Calculated properties

ScRu2Ge [P4/mmm]
functional: DFT-r2SCAN
reflectance at 450 nm: 42 %
reflectance at 550 nm: 44 %
reflectance at 633 nm: 41 %
reflectance at 650 nm: 41 %

NbCo₄Ni [F4̄3m]
functional: DFT-r2SCAN
reflectance at 450 nm: 54 %
reflectance at 550 nm: 62 %
reflectance at 633 nm: 56 %
reflectance at 650 nm: 55 %

TmMo6Se8 [R-3]
functional: DFT-r2SCAN
reflectance at 450 nm: 43 %
reflectance at 550 nm: 45 %
reflectance at 633 nm: 45 %
reflectance at 650 nm: 44 %

YSnSi [Cmcm]
functional: DFT-r2SCAN
reflectance at 450 nm: 48 %
reflectance at 550 nm: 52 %
reflectance at 633 nm: 52 %
reflectance at 650 nm: 52 %

MgNiSi [Pnma]
functional: DFT-r2SCAN
reflectance at 450 nm: 42 %
reflectance at 550 nm: 51 %
reflectance at 633 nm: 59 %
reflectance at 650 nm: 60 %

SrLaMgZn [F4̄3m]
functional: DFT-r2SCAN
reflectance at 450 nm: 49 %
reflectance at 550 nm: 71 %
reflectance at 633 nm: 62 %
reflectance at 650 nm: 60 %

Mg₂Ag₈Al [Immm]
functional: DFT-r2SCAN
reflectance at 450 nm: 63 %
reflectance at 550 nm: 82 %
reflectance at 633 nm: 87 %
reflectance at 650 nm: 88 %

TiFeRhGe [F4̄3m]
functional: DFT-r2SCAN
reflectance at 450 nm: 54 %
reflectance at 550 nm: 45 %
reflectance at 633 nm: 48 %
reflectance at 650 nm: 49 %

La₂Pd₆Sb [C2/m]
functional: DFT-r2SCAN
reflectance at 450 nm: 44 %
reflectance at 550 nm: 47 %
reflectance at 633 nm: 50 %
reflectance at 650 nm: 51 %

Cu₅Ag [Cmmm]
functional: DFT-r2SCAN
reflectance at 450 nm: 57 %
reflectance at 550 nm: 67 %
reflectance at 633 nm: 72 %
reflectance at 650 nm: 75 %

TiMo₃As₄ [Pm]
functional: DFT-r2SCAN
reflectance at 450 nm: 47 %
reflectance at 550 nm: 46 %
reflectance at 633 nm: 50 %
reflectance at 650 nm: 50 %

Sc₃NbSn₂C₂ [P3m1]
functional: DFT-r2SCAN
reflectance at 450 nm: 49 %
reflectance at 550 nm: 51 %
reflectance at 633 nm: 55 %
reflectance at 650 nm: 54 %

CrNi6Zn [P4/mmm]
functional: DFT-r2SCAN
reflectance at 450 nm: 66 %
reflectance at 550 nm: 72 %
reflectance at 633 nm: 73 %
reflectance at 650 nm: 73 %

Mg14ZnSi [P-6m2]
functional: DFT-r2SCAN
reflectance at 450 nm: 87 %
reflectance at 550 nm: 87 %
reflectance at 633 nm: 86 %
reflectance at 650 nm: 86 %

MgPdZn [Imma]
functional: DFT-r2SCAN
reflectance at 450 nm: 57 %
reflectance at 550 nm: 68 %
reflectance at 633 nm: 69 %
reflectance at 650 nm: 69 %

YCu₃P₂ [C2/m]
functional: DFT-r2SCAN
reflectance at 450 nm: 43 %
reflectance at 550 nm: 45 %
reflectance at 633 nm: 48 %
reflectance at 650 nm: 48 %